formula & case & functional & remark & result \\
\hline
reaction Nb(CH₃)₃Cl₂(g) + SiH₄(g) → Nb(SiH₃)(CH₃)₂Cl₂(g) + CH₄(g) & - & CCSD(T)//ωB97X-D3(BJ) & not checked against measurements; its basis overbinds saddles with such heavy atoms, so the barrier is probably too low & activation enthalpy ΔH‡ at 298 K for the singlet pathway from isolated reactants 98.5 kJ mol⁻¹ \\
hydrogen-covered (100) face of Si₀.₅Ge₀.₅ (2×1 phase, one H bound to each dimer atom) & band of the symmetric C-H stretch of CH3 bonded to Si (3 modes per cell) at the reacting site after the step Si-H* + SiMe3(NMe2) → Si-SiMe3* + HNMe2, 1.2 nm² cell & GGA-PBEsol & one random arrangement of the alloy; the product may have lower forms & mean bond length ⟨r⟩ of the stretching bonds 1.104 Å \\
SbCl₂⁺ + I + 2e⁻ channel in electron ionization of gaseous SbCl₂I & - & ωB97M-V//ωB97X-D3(BJ) & not checked against measurements & 0 K thermochemical threshold energy 10.35 eV \\
chlorine impurity at the asymmetric Σ9 CSL boundary on (111)/(-1-15), tilted about [1-10], in fcc Cu & one solute atom per 1.00 nm² & GGA-PBEsol & the same calculation in r2SCAN missed its lab check & solute binding energy at the most stable site relative to a substitutional site in bulk Cu, negative if bound -0.60 eV \\
Hf₀.₅Zr₀.₅O₂:Lu (Pca2₁, 6.25% cation-site substitution, 1.56% of O sites vacant for charge balance) & stress-free, one quasi-random Hf15Zr15Lu2O63 cell, single domain, axis 1 the long one and 3 along the polarization as counted from fluorite & GGA-PBEsol & not checked against measurements & piezoelectric modulus e33 -1.26 C/m2; piezoelectric modulus e31 -1.22 C/m2; piezoelectric modulus e32 -1.43 C/m2; piezoelectric modulus e15 -0.18 C/m2; piezoelectric modulus e24 0.70 C/m2 \\
gaseous Ta(NMe2)5⁻ & doublet, anion of: pentakis(dimethylamido)tantalum (PDMAT) & ωB97X-D3(BJ) & the ion is at best metastable & ZPE 11.096 eV \\
bare Co(0001) & reaction EtOH → OEt* + H* (by O-H scission; EtOH = ethanol), 0.84 nm² cell & optB88-vdW//r2SCAN+rVV10 & r2SCAN+rVV10 missed its lab check on barriers & activation energy from the adsorbed state 0.86 eV; ETS relative to the separated reactants 0.17 eV \\
vacant N site near the junction of Si₃N₄ with the (001) surface of Si & 0.1 Å into the Si from interface 1, total charge +1, reaction: among the atoms of the N vacancy + H2, a step that breaks H-H and forms Si-H and Si-H & HISS & one path at one site in one model; a more direct path may be much lower; not checked against measurements & activation barrier in the forward direction 0.37 eV; reverse activation energy 2.53 eV \\
a 6-atom Sb cluster on bare β-Mo2N(001) & lowest form found, unreacted with the surface & RPBE & the same calculation in r2SCAN+rVV10 missed its lab check & cluster binding energy per atom vs. separated adatoms on the surface (positive = bound) -0.48 eV; binding energy per atom relative to free atoms (positive = bound) 3.34 eV; energy to split into supported clusters of 3 and 3 atoms 0.65 eV \\
substitutional Al on the Ga site plus added F near the a-SiO₂/a-InGaZnO₄ heterointerface (interface model 2) & 4.1 Å into the amorphous InGaZnO4 from interface 1 & HSE & one site in one model; includes a wider rearrangement of the stack; this method missed its lab check & Fermi level above the amorphous InGaZnO₄ VBM at which charge states +1 and -1 have equal formation energy 1.18 eV \\
diamond cubic Si & hydrogen interstitial neighboring a nitrogen interstitial (Hᵢ–Nᵢ), charge 0, C1 symmetry, atom: the defect's H, with 1 N as neighbours & r²SCAN & the structure may be metastable in r2SCAN & on-site IFC along the stiffest principal axis (rest of the lattice fixed) 39.7 eV/Å²; middle eigenvalue of the on-site force-constant matrix with all other atoms held fixed 5.52 eV/Å²; self-force constant along the softest principal axis with the rest of the lattice frozen 0.29 eV/Å²; harmonic zero-point energy difference (H minus D) 84 meV \\
amorphous SiO2 with 4.1 OH per nm² & reaction OH* + pyrrole → NC4H4* + H2O, 1.45 nm² cell, gas at 10 Pa & transition-state theory on rev-vdW-DF2//r2SCAN+rVV10 & this method missed its lab check on sticking probabilities; an approximate top, which may be no true saddle; one patch of a glass that a learned potential made; the adsorbed and transition states count from slightly different forms of the surface; the slab has a lower form & Arrhenius activation energy at 250 °C, relative to the adsorbed state 1.56 eV; log k (base 10, k in s⁻¹) for the surface reaction from the adsorbed state at 250 °C -3.4 \\